Calculated properties

With DFT-PBE, we obtain for a substitutional antimony impurity at the magnesium site (Sb(Mg)) in potassium magnesium scandium nitride KMgScN₂ (No. 115) (1 of 8 replaced) (remark: doubtful: it includes the strain energy of another functional's geometry) a substitution energy of 3.07 eV. With DFT-PBEsol, we obtain for the (100) facet of HfTiO₄ (hafnium titanate) (No. 119) (thickness t = 7.8 Å) a valence band maximum below the vacuum level of 6.89 eV. With DFT-PBE, we obtain for the (110) facet of intermetallic CoNiCu (No. 107) (thickness t = 8.7 Å) a WF of 4.51 eV. Calculations on a neutral missing magnesium atom (v(Mg)) (site 1 of 2) in SnMg₂GeO₆ (No. 146) (40-atom simulation cell) with DFT-PBEsol yield an average outward movement of the atoms coordinating the defect site of 0.141 Å and a largest host-atom relaxation distance of 0.269 Å. Calculations on cryolite-type ScNa₃Cl₆ with DFT-PBE yield a minimum distance between any two atoms of 2.489 Å. Calculations on the (11-20) surface of LiSbTe2 (R-3m) (8.5 Å film) with DFT-PBE (remark: doubtful: it includes the strain energy of another functional's geometry) yield an E_surf of 0.22 J/m2. With DFT-PBE, we obtain for a substitutional ruthenium impurity at the cobalt site (Ru(Co)) in α′-FeCo (doped with 6.25% ruthenium) (remark: doubtful) a density of states N(E) averaged over approximately E_F ± 0.4 eV of 0.723 states/eV per atom and a DOS spin polarization near E_F of -49.17 %. With HSE06@PBE, we obtain for the (110) facet of aluminum indium nitride AlInN₂ (No. 123) (thickness t = 8.8 Å) a theoretical E_g of 1.49 eV. Experimentally, Al0.5In0.5N (alloy, wurtzite, P63mc) has an optical gap of 2.56 eV (film, sputtered on sapphire, degenerate n-type 10^20-10^21 cm-3, Burstein-Moss shifted). Calculations on the (11-20) facet of indium aluminum oxide InAlO₃ (No. 161) (thickness t = 10.3 Å) with DFT-PBEsol yield an average nearest-neighbor distance ⟨d_NN⟩ of 1.917 Å, a film thickness (nucleus to nucleus) of 9.546 Å and a minimum distance between any two atoms of 1.814 Å. Calculations on the (010) surface of Ga3Al2P4As (Cm) (3.9 Å film) with DFT-PBEsol yield an E_surf of 0.71 J/m2. Calculations on Ca₄Si₆BC (No. 146) with DFT-r2SCAN yield a theoretical E_g of 0.00 eV. With DFT-PBE, we obtain for a neutral O vacancy (next to 1 Cd and 3 Mn) in Cd2Mn3O8 (P63mc) (26-atom cell) a theoretical largest E_g near the Fermi energy of 0.639 eV and a theoretical HOMO-LUMO energy gap ΔE_HL of 0.639 eV.